Computed values

Formula, System, Theory, Remark, Result
hexagonal hafnium(0001) contact on trigonal silica(10-10), -, r2SCAN+rVV10 with HSE06 band edges, this method failed a lab check: a barrier's change between two metals on one substrate, electron injection barrier 2.56 eV; hole injection barrier 5.30 eV
bcc niobium(110) contact on orthorhombic phosphorus(010), -, r2SCAN+rVV10 with HSE06 band edges, this method failed a lab check: a barrier's change between two metals on one substrate, electron injection barrier -0.06 eV; hole injection barrier 0.45 eV
B2 HoMg(110) contact on orthorhombic ruthenium diarsenide (010), -, r2SCAN+rVV10 with HSE06 band edges, this method failed a lab check: a barrier's change between two metals on one substrate; 4f levels left out, electron injection barrier 0.07 eV; hole injection barrier 0.93 eV
cubic dysprosium dihydride (111) contact on cubic silicon(110), -, r2SCAN+rVV10 with HSE06 band edges, this method failed a lab check: a barrier's change between two metals on one substrate; 4f levels left out, electron injection barrier 0.84 eV; hole injection barrier 0.27 eV
ScSi(010)/Si(001) interface with interstitial Cl, 1.69 × 10¹⁴ atoms per square centimeter, DFT-r2SCAN, another sort of site lies lower; the Fermi level reaches a band edge; a lone dopant may differ; an idealized interface; this method failed its lab check, n-type Schottky barrier Φ_Bn -0.02 eV; Φ_Bp 0.80 eV
cobalt aluminide (110) on top of strontium fluoride (111) (fluorite type), -, r2SCAN+rVV10 with HSE06 band edges, -, electron injection barrier 3.18 eV
germanium(001) with a La3Sn7 overlayer, -, r2SCAN with HSE06 band edges, this method failed its lab check, electron injection barrier 0.35 eV; hole injection barrier 0.31 eV
hexagonal ruthenium(10-10) contact on orthorhombic Cs2P3(111), -, r2SCAN+rVV10 with HSE06 band edges, this method failed a lab check: a barrier's change between two metals on one substrate, electron injection barrier 0.53 eV; hole injection barrier 0.86 eV